{"formula": "tetragonal intermetallic CoAgCu3", "sg": "#107", "case": "biaxially strained by +1.6% in the (001) plane", "xc": "DFT (PBEsol)", "total magnetic moment per atom [μ_B/atom]": 0.31}
{"formula": "cubic VNiP (vanadium nickel phosphide)", "sg": "#216", "xc": "DFT (PBE)", "total magnetic moment per atom [μ_B/atom]": 0.61}
{"formula": "rhombohedral LaBi2FeO6 (lanthanum bismuth iron oxide)", "sg": "#146", "xc": "LDA+U", "total magnetic moment per atom [μ_B/atom]": 0.50}
{"formula": "HfCo2", "sg": "Fd-3m", "xc": "DFT (r2SCAN)", "remark": "doubtful", "total magnetic moment per atom [μ_B/atom]": 0.66}
{"formula": "orthorhombic Sr4CoWO8 (strontium cobalt tungsten oxide)", "sg": "#65", "xc": "PBE+U", "total magnetic moment per atom [μ_B/atom]": 0.21}
{"formula": "LiNiF3", "sg": "R-3", "xc": "DFT (r2SCAN)", "total magnetic moment per atom [μ_B/atom]": 0.00}
{"formula": "rhombohedral Hf2NbCr2N5 (hafnium niobium chromium nitride)", "sg": "#160", "case": "biaxially strained by -3% in the (0001) plane", "xc": "r2SCAN+rVV10", "total magnetic moment per atom [μ_B/atom]": 0.49}
{"formula": "MoReSe3Te", "sg": "P3m1", "case": "at 3 GPa", "xc": "DFT (LDA)", "total magnetic moment per atom [μ_B/atom]": 0.04}
{"formula": "orthorhombic B1 C1 Cr6 Pb5", "sg": "#38", "xc": "DFT (PBE)", "total magnetic moment per atom [μ_B/atom]": 0.00}
{"formula": "IrMn", "sg": "P4/mmm", "case": "+1.5% uniaxial strain along [110]", "xc": "DFT (LDA)", "remark": "doubtful", "total magnetic moment per atom [μ_B/atom]": 0.37}
{"formula": "monoclinic Co1 Ge1 Pt5 Si2", "sg": "#6", "xc": "DFT (r2SCAN)", "total magnetic moment per atom [μ_B/atom]": 0.13}
{"formula": "orthorhombic intermetallic MnFePtPd", "sg": "#47", "xc": "r2SCAN+rVV10", "total magnetic moment per atom [μ_B/atom]": 0.00}
{"formula": "trigonal Cr3Ta3C4 (chromium tantalum carbide)", "sg": "#164", "case": "at p = 5 GPa", "xc": "r2SCAN+rVV10", "total magnetic moment per atom [μ_B/atom]": 0.55}
{"formula": "Bi3VNbO9", "sg": "P21", "xc": "DFT (r2SCAN)", "total magnetic moment per atom [μ_B/atom]": 0.07}
{"formula": "cubic AuAlCr4S8 (gold aluminum chromium sulfide)", "sg": "#216", "case": "opposite spins on successive (001) layers", "xc": "mBJ", "total magnetic moment per atom [μ_B/atom]": 0.00}
{"formula": "orthorhombic intermetallic FePtPdNi", "sg": "#65", "xc": "DFT (PBE)", "total magnetic moment per atom [μ_B/atom]": 1.06}